{"formula": "Ba2AuP", "sg": "R3m", "xc": "MACE-MPA-0 (machine-learned potential)", "shear modulus (VRH average) [GPa]": 8.77, "polycrystalline Young's modulus (Hill) [GPa]": 23.70, "relative total energy (Fm-3m phase taken as zero) [meV atom⁻¹]": 3.82, "Poisson's ratio (Hill)": 0.352, "vL (polycrystal) [km/s]": 2.611, "transverse wave speed cT in a polycrystalline solid [km/s]": 1.249}
{"formula": "LaNbSi3", "sg": "P63/mmc", "xc": "PET-OMAD-S (machine-learned potential)", "shear modulus (VRH average) [GPa]": 67.46, "polycrystalline Young's modulus (Hill) [GPa]": 170.2, "elastic stiffness c11 [GPa]": 231.2, "elastic stiffness c12 [GPa]": 90.71, "elastic stiffness c13 [GPa]": 56.13, "elastic stiffness c33 [GPa]": 209.6}
{"formula": "HfRh2Ni", "sg": "P4/mmm", "xc": "SevenNet-l3i5 (machine-learned potential)", "shear modulus (VRH average) [GPa]": 61.12, "polycrystalline Young's modulus (Hill) [GPa]": 165.5, "elastic stiffness c11 [GPa]": 254.7, "elastic stiffness c12 [GPa]": 128.8, "elastic stiffness c13 [GPa]": 167.7, "elastic stiffness c33 [GPa]": 282.3}
{"formula": "Cd8S6TeSe", "sg": "Pm", "xc": "Stillinger-Weber (force field)", "shear modulus (VRH average) [GPa]": 36.35, "polycrystalline Young's modulus (Hill) [GPa]": 90.06, "Poisson's ratio (Hill)": 0.239, "vL (polycrystal) [km/s]": 4.539, "transverse wave speed cT in a polycrystalline solid [km/s]": 2.659, "θD from the mean sound velocity [K]": 295.5}
{"formula": "In2Ga2AlAs5", "sg": "I-4m2", "xc": "PET-OMAD-S (machine-learned potential)", "shear modulus (VRH average) [GPa]": 29.75, "polycrystalline Young's modulus (Hill) [GPa]": 76.52, "elastic stiffness c11 [GPa]": 107.0, "elastic stiffness c12 [GPa]": 25.18, "elastic stiffness c13 [GPa]": 46.42, "elastic stiffness c33 [GPa]": 86.75}
{"formula": "Mg4LaZn3", "sg": "P4/mmm", "xc": "PET-MAD-S 1.6 (machine-learned potential)", "remark": "doubtful: the cell is unstable against strain in DFT", "shear modulus (VRH average) [GPa]": 9.57, "polycrystalline Young's modulus (Hill) [GPa]": 26.93, "elastic stiffness c11 [GPa]": 56.55, "elastic stiffness c12 [GPa]": 55.95, "elastic stiffness c13 [GPa]": 35.26, "elastic stiffness c33 [GPa]": 67.69}
{"formula": "Ta3Pt", "sg": "Pm-3n", "xc": "PET-OMAD-S (machine-learned potential)", "shear modulus (VRH average) [GPa]": 98.50, "polycrystalline Young's modulus (Hill) [GPa]": 257.9, "elastic stiffness c11 [GPa]": 421.0, "elastic stiffness c12 [GPa]": 127.0, "elastic stiffness c44 [GPa]": 74.97, "Poisson's ratio (Hill)": 0.309}
{"formula": "TiSe2Br2", "sg": "C2/m", "xc": "PET-OMAD-S+D3(BJ) (machine-learned potential)", "shear modulus (VRH average) [GPa]": 21.74, "polycrystalline Young's modulus (Hill) [GPa]": 53.39, "Poisson's ratio (Hill)": 0.228}
{"formula": "In2Ga2STeSe2", "sg": "Pm", "xc": "PET-MAD-S 1.6+D3(BJ) (machine-learned potential)", "shear modulus (VRH average) [GPa]": 15.91, "polycrystalline Young's modulus (Hill) [GPa]": 39.85, "highest Γ-point phonon frequency of the simulation cell [cm⁻¹]": 297.1, "mixing energy relative to In2Ga2SSe3 and In2Ga2STe3 in the Pm structure [meV atom⁻¹]": 6.826, "Poisson's ratio (Hill)": 0.253}
{"formula": "B2NP", "sg": "I-42d", "xc": "PET-OMAD-S (machine-learned potential)", "shear modulus (VRH average) [GPa]": 204.6, "polycrystalline Young's modulus (Hill) [GPa]": 474.7, "elastic stiffness c11 [GPa]": 472.3, "elastic stiffness c12 [GPa]": 119.6, "elastic stiffness c13 [GPa]": 118.1, "elastic stiffness c33 [GPa]": 440.0}
{"formula": "Pb6S5Se", "sg": "C2/m", "xc": "PET-MAD-S 1.6 (machine-learned potential)", "shear modulus (VRH average) [GPa]": 25.90, "polycrystalline Young's modulus (Hill) [GPa]": 67.11, "Poisson's ratio (Hill)": 0.296, "vL (polycrystal) [km/s]": 3.441, "transverse wave speed cT in a polycrystalline solid [km/s]": 1.854, "θD from the mean sound velocity [K]": 204.8}
{"formula": "HfGeAs", "sg": "P4/nmm", "xc": "MACE-MPA-0 (machine-learned potential)", "shear modulus (VRH average) [GPa]": 58.63, "polycrystalline Young's modulus (Hill) [GPa]": 151.3, "elastic stiffness c11 [GPa]": 209.3, "elastic stiffness c12 [GPa]": 79.01, "elastic stiffness c13 [GPa]": 72.20, "elastic stiffness c33 [GPa]": 217.2}